DFT results

Q: What does ωB97X-D3(BJ) give for the transition state of the gas-phase ligand exchange Rh(C2H4)2(acac) + SiH3N(CH3)2 → Rh(N(CH3)2)(C2H4)2 + SiH3OC(CH3)(CHC(CH3)(O)) (singlet path, step 1 of 2; acac: acetylacetonate)?
A: The imaginary frequency magnitude is 112 cm⁻¹ and the overall charge on the first reactant's atoms by Hirshfeld (stockholder) partitioning is 0.14 e.

Q: What does ωB97X-V give for the gas-phase protonolysis TS for ReCl$_{5}$ + (CH$_{3}$)$_{3}$CNH$_{2}$ → Re((CH$_{3}$)$_{3}$CNH)Cl$_{4}$ + HCl (triplet path)?
A: The imaginary frequency magnitude is 911 cm⁻¹, the overall charge on the first reactant's atoms by Hirshfeld (stockholder) partitioning is -0.15 e and the net unpaired spin population on the atoms from the first reactant is 1.98.

Q: What does ωB97X-D3(BJ) give for the transition state of the gas-phase reaction Al(CH3CH(CH3)O)(CH3)2 + SiF(OSiH3)3 → Al(CH3CH(CH3)O)(CH3)F + Si(CH3)(OSiH3)3 (singlet path; second reactant: a molecular model of a fluoride; surface modeled: silica)?
A: The imaginary frequency magnitude is 52 cm⁻¹, the additional inter-reactant Al–Si bond distance is 2.78 Å, the Mayer bond order for the additional inter-reactant Al-Si bond is 0.14 and the overall charge on the first reactant's atoms by Hirshfeld (stockholder) partitioning is 0.10 e.

Task: estimate the ωB97X-D3(BJ) result for the transition state of the gas-phase ligand exchange Rh(Me-amd)(CO)2 + Si2H6 → RhH(CO)2 + CH3NC(CH3)N(CH3)SiH2SiH3 (singlet path; Me-amd: N,N'-dimethylacetamidinate).
Answer: imaginary frequency magnitude 66 cm⁻¹, additional inter-reactant Rh–Si bond distance 2.78 Å, Mayer bond order for the additional inter-reactant Rh-Si bond 0.23 and overall charge on the first reactant's atoms by Hirshfeld (stockholder) partitioning 0.10 e

Task: estimate the ωB97X-D3(BJ) result for the first-order saddle point on the gas-phase ligand-exchange pathway from WH$_{3}$(O)Cl + SiH$_{4}$ to WH$_{4}$(O) + SiH$_{3}$Cl (singlet path).
Answer: imaginary frequency magnitude 300 cm⁻¹, additional inter-reactant W–Si bond distance 3.03 Å, Mayer bond order for the additional inter-reactant W-Si bond 0.21 and overall charge on the first reactant's atoms by Hirshfeld (stockholder) partitioning -0.05 e

Task: estimate the ωB97X-D3(BJ) result for the gas-phase protonolysis TS for Ta(CH$_{3}$)$_{3}$(OH)Cl + H$_{2}$O → Ta(CH$_{3}$)$_{3}$(OH)$_{2}$ + HCl (singlet path).
Answer: imaginary frequency magnitude 650 cm⁻¹ and overall charge on the first reactant's atoms by Hirshfeld (stockholder) partitioning -0.06 e

Q: What does ωB97X-D3(BJ) give for the transition state of the gas-phase silylation WBr5 + SiHCl3 → W(SiCl3)Br4 + HBr (doublet path)?
A: The imaginary frequency magnitude is 694 cm⁻¹, the additional inter-reactant W–H bond distance is 1.91 Å, the Mayer bond order for the additional inter-reactant W-H bond is 0.26, the overall charge on the first reactant's atoms by Hirshfeld (stockholder) partitioning is 0.07 e and the net unpaired spin population on the atoms from the first reactant is 0.95.

Q: What does ωB97X-D3(BJ) give for the transition state of the gas-phase protolysis MoBr4 + (CH3)3CNH2 → Mo((CH3)3CNH)Br3 + HBr (triplet path)?
A: The imaginary frequency magnitude is 452 cm⁻¹, the overall charge on the first reactant's atoms by Hirshfeld (stockholder) partitioning is -0.12 e and the net unpaired spin population on the atoms from the first reactant is 1.91.